| Formula | Case | Method | Remark | Result |
|---|---|---|---|---|
| dried amorphous SiO2, with strained, exposed Si and 1.4 free OH per nm² | reaction SiHCl3 → SiCl3* + H*, 1.45 nm² cell, gas at 10 Pa | transition-state theory on HSE06-D3(BJ)//r2SCAN+rVV10 | r2SCAN+rVV10 missed its lab check on sticking probabilities; one patch of a glass that a learned potential made; the product can fall back, so it assumes a further step that takes 1 s; the slab has a lower form | log10 of the site-normalised net rate (s⁻¹) at 150 °C, parallel reactions not considered -1.6; log10 of the site-normalised net rate (s⁻¹) at 250 °C, parallel reactions not considered -1.3; log10 of the site-normalised net rate (s⁻¹) at 350 °C, parallel reactions not considered -1.2; log10 of the site-normalised net rate (s⁻¹) at 450 °C, parallel reactions not considered -2.0 |
| clean (111) facet of Cu | reaction [C6H5N]H* + RuO4 → [C6H5N]ORuO2(OH)* at a full inhibitor layer of aniline (bound by aniline → C6H6N* + ½ H2; 5.4 per nm²), 1.48 nm² slab cell, gas phase at 10 Pa | transition-state theory on r2SCAN+rVV10 | not checked against measurements; with estimated vibrations | log10 of the site-normalised net rate (s⁻¹) at 150 °C, parallel reactions not considered -1.2; log10 of the site-normalised net rate (s⁻¹) at 250 °C, parallel reactions not considered -1.0; log10 of the site-normalised net rate (s⁻¹) at 350 °C, parallel reactions not considered -1.0 |
| clean (0001) facet of Ru | reaction Ru(EtCp)(dmpd) → C14H19Ru* + H* (by C-H scission; Ru(EtCp)(dmpd) = (2,4-dimethylpentadienyl)(ethylcyclopentadienyl)ruthenium) at a full inhibitor layer of acetic acid (bound by AcOH → C2H3O2* + ½ H2; 7.6 per nm²), less one molecule per cell,, 1.57 nm² slab cell, gas phase at 10 Pa | transition-state theory on r2SCAN+rVV10 | not checked against measurements; a product has no bond to the surface, and might desorb; assumes that the H is carried off; with estimated vibrations | log10 of the site-normalised net rate (s⁻¹) at 150 °C, parallel reactions not considered -12.3; log10 of the site-normalised net rate (s⁻¹) at 250 °C, parallel reactions not considered -10.2; log10 of the site-normalised net rate (s⁻¹) at 350 °C, parallel reactions not considered -8.7 |
| clean (110) facet of W | reaction Hf(MeCp)2Me(OMe) → Hf(MeCp)2(OMe)* + Me* (Hf(MeCp)2Me(OMe) = methoxo(methyl)bis(methylcyclopentadienyl)hafnium) at a full inhibitor layer of (dimethylamino)trimethylsilane (bound by SiMe3(NMe2) → SiC5H14N* + ½ H2; 2.0 per nm²), 1.48 nm² slab cell, gas phase at 10 Pa | transition-state theory on optB88-vdW//r2SCAN+rVV10 | not checked against measurements; a product has no bond to the surface, and might desorb; an unconfirmed saddle; the inhibitors move aside, over an unknown barrier; with estimated vibrations | log10 of the site-normalised net rate (s⁻¹) at 150 °C, parallel reactions not considered -16.3; log10 of the site-normalised net rate (s⁻¹) at 250 °C, parallel reactions not considered -14.5; log10 of the site-normalised net rate (s⁻¹) at 350 °C, parallel reactions not considered -14.7 |
| amorphous TiO₂ with 4.1 OH per 100 Å² of surface | reaction O-H* + HfCl4 → O-HfCl3* + HCl at a full inhibitor layer of 3-hexyne (bound by hexyne + H* → C6H11*; 2.7 per nm²), 1.46 nm² slab cell, gas phase at 10 Pa | transition-state theory on optB88-vdW//r2SCAN+rVV10 | not checked against measurements; a higher saddle may lie on the way; an unconfirmed saddle; one patch of a glass that a learned potential made; the rate leaves out the wait in a deeper state, so may be far too fast; the separated products may be too high; with estimated vibrations | log10 of the site-normalised net rate (s⁻¹) at 150 °C, parallel reactions not considered 1.0; log10 of the site-normalised net rate (s⁻¹) at 250 °C, parallel reactions not considered 3.7; log10 of the site-normalised net rate (s⁻¹) at 350 °C, parallel reactions not considered 4.1 |
| amorphous Al₂O₃ with 7.2 OH per 100 Å² of surface | reaction O-H* + WCl5 → O-WCl4* + HCl at a full inhibitor layer of acetylacetone (enol) (bound by Hacac + OH* → C5H7O2* + H2O; 3.6 per nm²), 1.11 nm² slab cell, gas phase at 10 Pa | transition-state theory on rev-vdW-DF2//r2SCAN+rVV10 | not checked against measurements; a surface atom is drawn up, over an unknown barrier; an unconfirmed saddle; one patch of a glass that a learned potential made; the slab has a lower form; with estimated vibrations | log10 of the site-normalised net rate (s⁻¹) at 250 °C, parallel reactions not considered -10.4; log10 of the site-normalised net rate (s⁻¹) at 400 °C, parallel reactions not considered -8.3; log10 of the site-normalised net rate (s⁻¹) at 550 °C, parallel reactions not considered -6.9 |
| amorphous HfO2 with 6.7 OH per nm² | reaction O-H* + Hf(NMe2)4 → O-Hf(NMe2)3* + HNMe2 (Hf(NMe2)4 = tetrakis(dimethylamido)hafnium) at a full inhibitor layer of 1,3-dimethylimidazol-2-ylidene (bound by IMe + H* → C5H9N2*; 0.8 per nm²), 1.19 nm² cell, gas at 10 Pa | transition-state theory on r2SCAN+rVV10 | not checked against measurements; crowded by its periodic images; one patch of a glass that a learned potential made; with estimated vibrations | log10 of the site-normalised net rate (s⁻¹) at 150 °C, parallel reactions not considered 4.1; log10 of the site-normalised net rate (s⁻¹) at 250 °C, parallel reactions not considered 4.1; log10 of the site-normalised net rate (s⁻¹) at 350 °C, parallel reactions not considered 4.0 |
| amorphous Si3N4 with 4.3 NH2 and 4.3 NH per nm² | reaction N-H* + Hf(OtBu)4 → N-Hf(OtBu)3* + tBuOH (Hf(OtBu)4 = tetrakis(tert-butoxo)hafnium) at a full inhibitor layer of acetylacetone (enol) (bound by Hacac + NH2* → C5H7O2* + NH3; 3.4 per nm²), less one molecule per cell,, 1.16 nm² cell, gas at 10 Pa | transition-state theory on ωB97M-V//r2SCAN+rVV10 | not checked against measurements; a higher saddle may lie on the way; crowded by its periodic images; its edge-sharing tetrahedra may be unusually reactive; one patch of a glass that a learned potential made; the slab has a lower form; with estimated vibrations | log10 of the site-normalised net rate (s⁻¹) at 150 °C, parallel reactions not considered -34.0; log10 of the site-normalised net rate (s⁻¹) at 250 °C, parallel reactions not considered -28.9; log10 of the site-normalised net rate (s⁻¹) at 350 °C, parallel reactions not considered -25.3 |
| m-ZrO₂(1̄11) hydroxylated with 4.5 bridging OH nm⁻² | reaction O-H* + Hf(NMe2)4 → O-Hf(NMe2)3* + HNMe2 (Hf(NMe2)4 = tetrakis(dimethylamido)hafnium) at a full inhibitor layer of acetylacetone (enol) (bound by Hacac + OH* → C5H7O2* + H2O; 3.0 per nm²), 1.33 nm² slab cell, gas phase at 10 Pa | transition-state theory on optB88-vdW//r2SCAN+rVV10 | not checked against measurements; a higher saddle may lie on the way; an unconfirmed saddle; the separated products may be too high; with estimated vibrations | log10 of the site-normalised net rate (s⁻¹) at 150 °C, parallel reactions not considered -33.6; log10 of the site-normalised net rate (s⁻¹) at 250 °C, parallel reactions not considered -28.6; log10 of the site-normalised net rate (s⁻¹) at 350 °C, parallel reactions not considered -25.2 |
| bare Mo(110) | reaction MoCl5 → MoCl4* + Cl* at a full inhibitor layer of 1-hexene (bound by BuCHCH2 → C6H11* + ½ H2; 0.7 per nm²), 1.54 nm² cell, gas at 10 Pa | transition-state theory on optB88-vdW//r2SCAN+rVV10 | not checked against measurements; an upper limit; other bonds change too; with estimated vibrations | log10 of the site-normalised net rate (s⁻¹) at 250 °C, parallel reactions not considered 4.1; log10 of the site-normalised net rate (s⁻¹) at 400 °C, parallel reactions not considered 4.1; log10 of the site-normalised net rate (s⁻¹) at 550 °C, parallel reactions not considered 4.0 |